DFT results

rev-vdW-DF2 gives an interstitial O atom in the subsurface layers of the Si/Ti-terminated TiSi(210) slab (axes b < c < a, 1.0 O atoms/nm², most stable site up to 2.15 Å deep) (remark: a host atom moved far off its site) an O height above the topmost atoms of the clean surface of -1.05 Å, a nearest-neighbor O–Si distance of 1.83 Å, a nearest-neighbor O–Ti distance of 1.92 Å and an O Bader charge of -1.47 e.
rev-vdW-DF2 predicts that the transition state for diffusion of O into the Mo/Si-terminated tetragonal MoSi2(110) surface (the most weakly bound atom of an adsorbed layer of 9.3 O atoms/nm² (5 per cell), with the others left on the surface, between its most stable site up to 2.15 Å deep and that 2.15 to 4.3 Å deep) (remark: the saddle leads to a state with a displaced host atom) has an O height above the topmost atoms of the clean surface of -1.93 Å, a nearest-neighbor O–Si distance of 1.68 Å, a nearest-neighbor O–Mo distance of 2.07 Å, a distance between O and its nearest O neighbour in the adsorbed layer of 3.62 Å and an O Bader charge of -1.56 e.